Calculated properties

Task: estimate the HSE result for interstitial C next to interstitial C in C [Fd-3m] (charge -1, spin 1/2, about C1 symmetry, nucleus: C with 4 C at 1.53 to 1.55 Å, 2.4 Å from the atom with the most spin).
Answer: carbon-13 contact hyperfine coupling 31.8 MHz, anisotropic ¹³C HFC A_aniso (A∥ = A_iso + 2A_aniso) 1.82 MHz, net unpaired spin inside the atomic Voronoi polyhedron 0.021 electrons, Ns↑ − Ns↓ in the atom's PAW sphere 0.004 electrons and local p-channel spin population (PAW-sphere projection) 0.009 electrons

Q: What does PBE0-D3(BJ)//ωB97X-D3(BJ) give for the reaction SiF3(OH)(g) → SiF3(g) + OH(g) (remark: not checked against measurements)?
A: The energy required to break the bond at T = 0 K is 5.70 eV.

Q: What does ωB97M-V//r2SCAN+rVV10 give for the reaction Hf* + 4 F* + 3 NH3(g) → Hf vacancy + HfF(NH2)3(g) + 3 HF(g) at a top Hf atom (originally bonded to already come out onto the surface, 6.3 Å from its site, and has 6 F) on fluorinated monoclinic HfO2(-111), with 18.3 F per nm² (in a rebuilt form of the surface, 1.31 nm² cell) (remark: r2SCAN+rVV10 missed its lab check on which materials etch; the surface has many rebuilt forms, and lower ones may exist; the surface is metastable, as it has a lower form)?
A: The overall reaction energy per atom removed is 6.47 eV.

Q: What does r2SCAN+rVV10 give for a C atom (bonded to 2 H and 2 C; 2.9 Å above the adsorbate-free surface's top heavy atom) of intact adsorbed butanal on clean (100)-oriented TiN surface (0.86 nm⁻² coverage)?
A: The d_min(C–H) is 1.09 Å, the largest bonded C–H distance is 1.11 Å, the smallest bonded C–C distance is 1.52 Å and the d_max(C–C) is 1.53 Å.

Task: estimate the r²SCAN result for a substitutional nitrogen impurity (N_O) in amorphous In-Ga-Zn-O of composition In:Ga:Zn = 2:1:1 (first shell of the O site before the defect is introduced: Zn at 1.97 Å, In at 2.16, 2.18 and 2.26 Å) (remark: a learned potential made the glass; not checked against measurements, and a related check on crystals missed; the RPA puts such levels lower in energy; one site in one model).
Answer: transition level (1-/1+) below Ec 0.82 eV

Task: estimate the r2SCAN+rVV10//rev-vdW-DF2 result for Al(CH3CH(CH2)CH3)3 adsorbed on Al/Ni-terminated NiAl(110) precovered with 12.2 Al per nm² (1.64 nm² cell) (remark: the same calculation in rev-vdW-DF2 missed its lab check on clean surfaces; an adsorbed state may be short-lived).
Answer: adsorption energy difference from the bare surface (positive if weaker) 0.12 eV

Task: estimate the DFT-LDA result for wurtzite AlN with Sc on 8.33% of the cation sites ((0001) film at +2% biaxial strain, one quasi-random Al44Sc4N48 cell, single domain) (remark: not checked against measurements).
Answer: piezoelectric constant e33 2.44 C/m², piezoelectric constant e31 -0.62 C/m², piezoelectric constant e15 -0.21 C/m² and effective thin-film piezoelectric coefficient e31,f -1.77 C/m²

Task: estimate the PBEsol ΔSCF on r2SCAN geometries result for the Ga_Si–As_Si center in alpha-quartz SiO2 [P3221] (charge 0, atom: Ga with 4 O at 1.79 to 1.89 Å, part of the defect) (remark: such values missed their lab check, which had only other elements).
Answer: ΔEB(Ga 2p) relative to Ga_Si (q = -1) 1.25 eV